Simulation summary

H3PO4-induced splitting of the Si–N bond in a water-solvated silicon nitride cluster (Si(NH2)2F-NHSiH3), associative pathway, 3 additional explicit waters, etchant concentration 1 mol/L | ωB97M-V/SMD//B3LYP-D4 (remark: this method missed its lab check) | electronic energy ΔE of the third reaction intermediate (adduct) measured from the separated reactants -145.7 kJ/mol | electronic energy of the fourth transition state relative to the separated reactants (3 H transfers) -131.4 kJ/mol | ΔE_elec of adduct IM4 relative to the isolated reactants -194.2 kJ/mol | electronic energy change from the separated reactants to the fifth transition state (silicon–nitrogen bond cleavage) -151.5 kJ/mol | product complex (PC) electronic energy relative to infinitely separated reactants -176.6 kJ/mol
cleavage of the IrO–Cl bond in gas-phase IrOCl | ωB97M-V//ωB97X-D3(BJ) (remark: not checked against measurements; a ground state's spin is unsure) | bond dissociation energy at 0 K 4.00 eV
(101) face of alpha-cristobalite SiO2 carrying 4.9 hydroxyls per square nanometre as single silanols, C atom (in a molecule with no bond to the surface; bonded to 3 H and Si; one of 3 alike) of intact adsorbed SiMe3(OEt), coverage = 0.61/nm2 | r²SCAN+rVV10 | interatomic distance between bonded C and H atoms 1.09 Å | interatomic distance between bonded C and Si atoms 1.86 Å | height along the surface normal, measured from the adsorbate-free slab's topmost heavy atom 1.9 Å
anatase TiO2 supercell of 12 formula units with 2 Ti replaced by Al and 1 O vacancy, single SQS, zero stress, space group P1, ideal anatase axes with a ≤ b, single domain at 0 K and constant strain | PBEsol (remark: the same calculation in r2SCAN+rVV10 missed its lab check) | mean static dielectric constant ε0 33.1 | εs along a 32.8 | static permittivity εb 44.8 | static dielectric tensor component εcc 21.6
single H adatom on clean GaN(10-10) | PBEsol (remark: not checked against measurements) | adatom binding energy relative to the free atom (negative = bound) -2.921 eV
MoF(ads) on β-Mo2N(001) (Mo/N-term.) | rev-vdW-DF2 | q_Bader(ads) -0.10 e | work function change upon adsorption at one adsorbate per 1.08 nm² 0.68 eV | highest harmonic vibrational frequency of the adsorbate 622 cm⁻¹
bare Cu(111), reaction [C5H4N]* + HfI4 → I* + [C5H4N]HfI3* at a full inhibitor layer of pyridine (bound by pyridine → C5H4N* + ½ H2; 4.7 per nm²), less one molecule per cell,, 1.48 nm² cell | optB88-vdW//r²SCAN+rVV10 (remark: not checked against measurements; a product has no bond to the surface, and might desorb) | final-state energy with products adsorbed, relative to reactants at infinite separation -1.88 eV
bare Ru(0001) surface, surface Ru atom (bonded to 9 Ru, and to Cl of the adsorbate; level with the adsorbate-free surface's top heavy atom; one of 6 alike) beside reacted SOCl2 (split into OS (on Ru) and 2 × Cl (on Ru)), coverage = 0.99/nm2 | RPBE ΔSCF on r²SCAN+rVV10 geometries (remark: other products may be lower) | Fermi-referenced Ru 3d5/2 XPS binding energy calibrated to a single measured peak 279.74 eV | Ru 3d5/2 core-level shift with respect to the substrate line -0.26 eV
gaseous Mg(NH2)⁺, singlet, cation of: amidomagnesium | ωB97X-D3(BJ) | zero-point energy correction 0.641 eV
anatase TiO2 with 1 Zr for Ti in 8 formula units, (001) film at +2% biaxial strain, space group P2 | HSE06 on r²SCAN+rVV10 geometries (remark: not checked against measurements) | computed band-gap energy 3.64 eV
reaction between adsorbed Mo(acac)2 and one oxygen adatom on Mo(321) yielding surface-bound Mo(CH3C(O)CHC(CH2)O)(acac) and OH species, acac: acetylacetonate | rev-vdW-DF2 | length of the breaking C-H bond in the transition state 1.40 Å | dTS(H-O), forming bond 1.21 Å | ν‡ (magnitude of the imaginary frequency, fixed slab) 1294 cm⁻¹ | net QTAIM charge on the adsorbate in the transition state -3.13 e | zero-point energy correction to the forward activation energy -0.13 eV
amorphous indium gallium zinc oxide with an atomic ratio of In:Ga:Zn = 1:3:2, H atom (of a hydroxyl; nearest O at 0.983 and 1.83 Å; its O has Ga at 1.85 Å (which has 4 O), Zn at 2.00 Å (3 O)) at interstitial H (charge -1; as a hydroxyl; nearest metals Ga at 2.5 Å, Zn at 2.5 Å, Ga at 2.6 Å, In at 3.0 Å and Zn at 3.4 Å) | r²SCAN (remark: such values missed their lab check, which had only other elements; a learned potential made the glass; metals trap two of the electrons, and in HSE06 such forms are almost never as stable as charge +1) | ²H quadrupolar coupling constant (C_Q) 0.239 MHz | EFG tensor asymmetry 0.07
amorphous In-Ga-Zn oxide (In:Ga:Zn = 1:2:1), Zn atom (with a share of the trapped electrons; neighbours O at 1.96, 2.02 and 2.09 Å; nearest metal Zn at 2.55 Å; 1.59 Å from the defect) at an O vacancy (charge 0; the missing O was bonded to 1 Ga and 3 Zn; nearest metals Zn at 1.5 Å, Zn at 1.6 Å, Zn at 1.6 Å, Ga at 2.7 Å and In at 3.5 Å) | r²SCAN (remark: not checked against measurements; a learned potential made the glass; with the core hole its sign may differ) | initial-state Zn 1s binding energy relative to the average for zinc in the defect-free film 0.60 eV | initial-state Zn 1s core-level shift (CLS) from the same atom's binding energy in the pristine structure 0.84 eV
lanthanum-substituted ZrO2 in the ferroelectric o-phase (Pca21) with a cation doping level of 6.25%, a compensating vacancy concentration of 1.56% of O sites and sequential dopant filling of adjacent (001) cation layers, stress-free Zr30La2O63 cell, monodomain, 1 = long axis, 3 = polarization direction with fluorite as the nonpolar reference | PBEsol (remark: not checked against measurements) | elastic constant C44 73 GPa | elastic constant C55 75 GPa | elastic constant C66 105 GPa
the aqueous cleavage of the Si-O bond of Si(OSiH3)(OH)2-OSiH3 (a cluster model of SiO2) by H3PO4 with H3O⁺, 3 further explicit waters, etchant at 1 mol/L, its parts already together, an alternative to the lowest path found, associative path | PBE0-D3(BJ)/SMD//B3LYP-D4 (remark: this method missed its lab check) | Gibbs energy of activation at 25 °C taken as the largest increase from the reactants or any preceding minimum 69.9 kJ/mol
gaseous IrI(CO)2, name: dicarbonyliodoiridium | ωB97M-V//ωB97X-D3(BJ) | Ir 5d component of the MO emptied upon vertical ionization 79 % | Ir 6s component of the MO emptied upon vertical ionization 17 % | RMS radius of the orbital vacated by vertical ionization 1.2 Å